Simulation summary

Calculations on the gas-phase dissociative electron attachment e⁻ + YH(OMe)2 → Y(OMe)2 + H⁻ with PBE0-D3(BJ)//ωB97X-D3(BJ) (remark: not checked against measurements) yield an E_th (thermochemical, 0 K) of 2.17 eV. With PBE0-D3(BJ)//ωB97X-D3(BJ), we obtain for electron-impact ion-pair formation from gas-phase S(O)H giving SO⁺ and H⁻ (remark: not checked against measurements) an E_th (thermochemical, 0 K) of 12.38 eV. Calculations on the gas-phase dissociative ionization e⁻ + Nb(O)Me3 → Nb(O)Me2⁺ + CH3 + 2 e⁻ with B2GP-PLYP-D3(BJ)//ωB97X-D3(BJ) (remark: not checked against measurements) yield an E_th (thermochemical, 0 K) of 10.33 eV. With r²SCAN-D4//ωB97X-D3(BJ), we obtain for the gas-phase dissociative ionization e⁻ + NF2Br → NF2⁺ + Br + 2 e⁻ (remark: not checked against measurements) an E_th (thermochemical, 0 K) of 12.73 eV. Calculations on the gas-phase dissociative ionization e⁻ + SiCl2(NHMe2) → SiCl(NHMe2) + Cl⁺ + 2 e⁻ with B2GP-PLYP-D3(BJ)//ωB97X-D3(BJ) (remark: not checked against measurements) yield an E_th (thermochemical, 0 K) of 17.30 eV. Calculations on the gas-phase dissociative ionization e⁻ + AlCpCl → AlCl⁺ + Cp + 2 e⁻ with CCSD(T)//ωB97X-D3(BJ) (remark: not checked against measurements) yield an E_th (thermochemical, 0 K) of 10.79 eV. Calculations on Nb–Br bond scission on electron attachment to gas-phase NbBr giving Nb⁻ and neutral Br with B2GP-PLYP-D3(BJ)//ωB97X-D3(BJ) (remark: not checked against measurements; includes a large, rough spin-orbit shift; an atom's spin-orbit lowering may be too small) yield an E_th (thermochemical, 0 K) of 3.33 eV. With B2GP-PLYP-D3(BJ)//ωB97X-D3(BJ), we obtain for the gas-phase dissociative ionization e⁻ + Cu(acac) → Cu⁺ + acac + 2 e⁻ (acac: acetylacetonato) (remark: not checked against measurements) an E_th (thermochemical, 0 K) of 11.36 eV. Calculations on gas-phase dissociative attachment (e + TaCl3(NH2) → NH2 + TaCl3⁻) with CCSD(T)//ωB97X-D3(BJ) (remark: not checked against measurements; a ground state's spin is unsure) yield an E_th (thermochemical, 0 K) of 2.70 eV. Calculations on electron-impact dissociative attachment of AsOCl2 gas forming AsCl2 and O⁻ with CCSD(T)//ωB97X-D3(BJ) (remark: not checked against measurements) yield an E_th (thermochemical, 0 K) of 1.92 eV. With CCSD(T)//ωB97X-D3(BJ), we obtain for electron-impact dissociative attachment of SiF4(NH3) gas forming SiF3(NH3) and F⁻ (remark: not checked against measurements) an E_th (thermochemical, 0 K) of 3.61 eV. With ωB97M-V//ωB97X-D3(BJ), we obtain for the gas-phase reaction of Si(SiH3) with a free electron to produce Si and the SiH3⁻ anion (remark: not checked against measurements) an E_th (thermochemical, 0 K) of 1.09 eV. Calculations on the gas-phase electron-impact dissociative ionization P(SH) + e⁻ → P⁺ + SH + 2e⁻ with ωB97M-V//ωB97X-D3(BJ) (remark: not checked against measurements; a ground state's spin is unsure) yield an E_th (thermochemical, 0 K) of 13.04 eV. With r²SCAN-D4//ωB97X-D3(BJ), we obtain for the gas-phase ion-pair formation e⁻ + ZnHI → ZnI⁺ + H⁻ + e⁻ (remark: not checked against measurements) an E_th (thermochemical, 0 K) of 11.01 eV. Calculations on the gas-phase dissociative ionization e⁻ + NbO(OMe) → Nb(OMe) + O⁺ + 2 e⁻ with ωB97M-V//ωB97X-D3(BJ) (remark: not checked against measurements) yield an E_th (thermochemical, 0 K) of 21.19 eV. Calculations on electron-impact dissociative attachment of BHF2 gas forming BF2 and H⁻ with B2GP-PLYP-D3(BJ)//ωB97X-D3(BJ) (remark: not checked against measurements) yield an E_th (thermochemical, 0 K) of 4.04 eV.